DFT results

Q: What does r²SCAN give for aluminum-site zinc (site 1 of 4) in trigonal Al₂GaAsSb₂ (space group P3m1, no. 156) (sublattice concentration 1/16)?
A: The substitution energy E_sub is 0.80 eV.

Task: estimate the r2SCAN+SOC result for molybdenum-site gold (site 2 of 2) in hexagonal MoN (space group P6₃/mmc, no. 194) (sublattice concentration 1/16) (remark: doubtful: it includes the strain energy of another functional's geometry).
Answer: substitution energy E_sub 5.55 eV

Q: What does r²SCAN give for titanium-site molybdenum in δ′-Ti₂N (sublattice concentration 1/20)?
A: The substitution energy E_sub is 1.50 eV.

Q: What does PET-OMat-S (machine-learned potential) give for selenium-site sulfur in hexagonal MnNb₃Se₆ (space group P6₃22, no. 182) (sublattice concentration 1/24)?
A: The substitution energy E_sub is -0.38 eV.

Task: estimate the r²SCAN result for nitrogen-site arsenic (site 1 of 4) in monoclinic ordered Sc₀.₁₂₅In₀.₈₇₅N (space group C2/m, no. 12) (sublattice concentration 1/16).
Answer: substitution energy E_sub 3.12 eV

Task: estimate the r2SCAN+SOC result for titanium-site tungsten (next to 1 Pd and 13 Ti) in tetragonal PdTi₄ (space group I4/mmm, no. 139) (sublattice concentration 1/20) (remark: doubtful: it includes the strain energy of another functional's geometry).
Answer: substitution energy E_sub -0.32 eV

Task: estimate the r2SCAN+SOC result for gold-site silver (next to 4 Al and 9 Au) in monoclinic Al₅Au₇ (space group C2/m, no. 12) (sublattice concentration 1/21) (remark: doubtful: it includes the strain energy of another functional's geometry).
Answer: substitution energy E_sub 0.14 eV

Q: What does MACE-MPA-0+D3(BJ) (machine-learned potential) give for cadmium-site gallium (site 1 of 2) in orthorhombic ordered Mg₀.₂₅Cd₀.₇₅Te (space group Pmm2, no. 25) (sublattice concentration 1/12)?
A: The substitution energy E_sub is 0.64 eV.

Q: What does GGA-PBEsol give for tellurium-site bromine (site 3 of 4) in trigonal Cd₅MgSe₂Te₄ (space group P3m1, no. 156) (sublattice concentration 1/12)?
A: The substitution energy E_sub is 0.19 eV.

Q: What does AM05 give for Cd substituting for Al (next to 1 C and 3 N) in Al6C3N2 (space group R-3m) (1 in 18) (remark: doubtful: it includes the strain energy of another functional's geometry)?
A: The substitution energy E_sub is 2.84 eV.

Q: What does PET-MAD-S 1.6 (machine-learned potential) give for aluminum-site germanium (site 2 of 2) in monoclinic ordered Ga₀.₄Al₀.₆P (space group C2, no. 5) (sublattice concentration 1/9)?
A: The substitution energy E_sub is 1.47 eV.

Q: What does BLYP give for selenium-site tellurium (next to 1 Ca and 3 Mo) in Chevrel phase Mo₆CaSe₈ (sublattice concentration 1/16) (remark: doubtful: it includes the strain energy of another functional's geometry)?
A: The substitution energy E_sub is 1.08 eV.

Q: What does r²SCAN give for barium-site rubidium in triclinic ZnBaP₂O₇ (space group P1̄, no. 2) (sublattice concentration 1/4)?
A: The substitution energy E_sub is 5.74 eV.

Q: What does SG4 give for Zn substituting for Ge (9-fold site) in BaPd6Ge4 (space group P-6m2) (1 in 12) (remark: doubtful: it includes the strain energy of another functional's geometry)?
A: The substitution energy E_sub is 0.33 eV.

Task: estimate the r2SCAN+D3(BJ)-ATM result for barium-site lanthanum in orthorhombic Ga₆Mg₂Ba (space group Immm, no. 71) (sublattice concentration 1/4).
Answer: substitution energy E_sub -0.26 eV

Task: estimate the r2SCAN+SOC result for La substituting for Sr in SrAuAg (space group Pnma) (1 in 8) (remark: doubtful: it includes the strain energy of another functional's geometry).
Answer: substitution energy E_sub -0.11 eV